Calculations on BaNiAs2O7 (space group P-1) with r²SCAN+U yield a density of 4.93 g cm⁻³ and an energy relative to competing phases of 19 meV/atom. Calculations on ordered ZrGe0.5Si1.5 (space group Amm2) with r2SCAN meta-GGA yield a volume per atom of 17.1 Å3/atom. With r2SCAN meta-GGA, we obtain for Cu in dilute solid solution in TaCoSi (space group Pnma) a copper heat of solution of 0.19 eV, a heat of solution of copper at its solubility limit of 0.35 eV, a V(cell with one Cu solute) − V(pristine cell) of 2.1 Å^3 and an excess of the dissolution enthalpy at saturation over its element-referenced value of 0.16 eV. With r2SCAN meta-GGA, we obtain for TiMn6Al5 (space group Immm) an E_f of -0.31 eV atom⁻¹. With r²SCAN+rVV10, we obtain for the (310) surface of Ba4BiSe3 (space group Pm-3m) a surface energy per unit area of 0.50 J/m2. Calculations on Co3Al2O8 (space group R-3m) with r2SCAN meta-GGA yield a density of 4.96 g cm⁻³, an energy relative to competing phases of 144 meV/atom, an energy of cohesion of 5.29 eV atom⁻¹ and a density of states at the Fermi level of 0.25 per eV per atom. With r2SCAN meta-GGA, we obtain for D022 HfAl3 (space group I4/mmm) a magnetization M of 0.00 Bohr magnetons per atom. With r2SCAN meta-GGA, we obtain for W5Ni6Pd7 (space group Pmmm) a magnetization M of 0.00 Bohr magnetons per atom. With G0W0 with spin-orbit coupling, we obtain for Nowotny–Juza LiMgAs a calculated bandgap energy of 2.45 eV. With r2SCAN meta-GGA, we obtain for CoNi3Si8 (space group Pm-3m) a specific surface energy of the easiest face in its most favourable termination of 1.21 J/m2, a work function of the most stable termination of the lowest-energy surface of 4.67 eV and a plan-view Si share of the lowest-surface-energy plane of 72 %. With r²SCAN+rVV10, we obtain for ordered Ga0.2Al0.8N (space group P6_3mc) a shear modulus of elasticity of 128 GPa and a Young's modulus E of 319 GPa. With r²SCAN+rVV10, we obtain for TlErZnS3 (space group R3m) a bulk modulus K of 61 GPa. Calculations on LiMgBeAlTe4 (space group I-4) with r²SCAN+rVV10 yield a density of 4.21 g cm⁻³, an energy relative to competing phases of 20 meV/atom and an energy of cohesion of 3.39 eV atom⁻¹. With r2SCAN meta-GGA, we obtain for Cu2C3Se2 (space group P-3m1) a density of 4.46 g cm⁻³, an energy relative to competing phases of 74 meV/atom, an energy of cohesion of 5.14 eV atom⁻¹ and a density of states at the Fermi level of 0.35 per eV per atom. With r2SCAN meta-GGA, we obtain for Sc6Ti3C8 (space group P-31m) an E_f of -0.61 eV atom⁻¹. With r²SCAN+rVV10, we obtain for the (10-12) face of Bi2Si3S9 (space group P6_3/m) (remark: perhaps lowered by a distortion) a surface energy per unit area of 0.38 J/m2. With r2SCAN meta-GGA, we obtain for Co5Ni (space group P-62m) a bulk modulus K of 229 GPa. With r2SCAN meta-GGA, we obtain for CoAlO3 (space group P6_3/mmc) (NSP calculation) a calculated smallest direct gap of 2.03 eV. Calculations on K3ScTe3 (space group C2/m) with r²SCAN+rVV10 yield a shear modulus of elasticity of 6 GPa and a Young's modulus E of 17 GPa. Calculations on the (013) surface of MgPd8Sb2 (space group Immm) with r2SCAN meta-GGA yield an electron work function of 4.39 eV. Calculations on NiAl3 (space group Cmcm) with r2SCAN meta-GGA yield a volume per atom of 14.4 Å3/atom. Calculations on Lu2HgSe2S2 (space group C2/m) with r²SCAN+rVV10 yield a density of 7.20 g cm⁻³ and an energy of cohesion of 4.63 eV atom⁻¹. With the study of a defect in HSE06 (with r²SCAN's lattice and size correction), we obtain for the B_Si defect in Ac3Si6N11 (space group P4bm) a HSE06 donor charge transition level below the conduction band minimum of 3.85 eV, a HSE06 defect acceptor level above the VBM of 0.74 eV and a HSE06-calculated depth ΔE of the deepest defect level from the closer of Ec and Ev of 0.74 eV. Calculations on Cs3Na9(BO3)4 (space group P1) with r2SCAN meta-GGA yield a volume per atom of 14.1 Å3/atom. With r²SCAN+U, we obtain for Ge2MoO6 (space group Pbcn) a density of 6.30 g cm⁻³ and an energy relative to competing phases of 41 meV/atom. Calculations on Rb4Nb4SbO6(B2O5)3(BO3) (space group P1) with r2SCAN meta-GGA yield a density of 3.78 g cm⁻³, an energy relative to competing phases of 17 meV/atom and an energy of cohesion of 6.18 eV atom⁻¹. Calculations on CaNiPt4 (space group P-6m2) with r2SCAN meta-GGA yield a maximum local moment m_max of 0.48 μB, a saturation magnetization of 0.00 T, a magnitude of the spin polarization at the Fermi level of 0.00 % and an energy of the lowest non-ferromagnetic order relative to the ferromagnetic state of -4 meV per magnetic atom. With r2SCAN meta-GGA, we obtain for Ta3IrGe2C (space group Fd-3m) a magnetization M of 0.00 Bohr magnetons per atom. With HSE06, as a correction to r²SCAN+rVV10, we obtain for the (001) face of Sr2(CO3)(OH)2 (space group Cmcm) an ionisation energy calculated with HSE06 of 4.96 eV and a depth of the HSE06 conduction band edge below the vacuum level at the most stable surface of -0.18 eV. With r2SCAN meta-GGA, we obtain for the (120) face of HfNb3Re2B4 (space group Amm2) a surface energy per unit area of 3.44 J/m2. With r²SCAN+rVV10, we obtain for Ca2Y2Se5 (space group R-3m) a density of 4.42 g cm⁻³ and an energy of cohesion of 5.17 eV atom⁻¹. With r2SCAN meta-GGA, we obtain for Cs2Ba4CuZn4Ge5Si24 (space group I-4) a magnetization M of 0.00 Bohr magnetons per atom.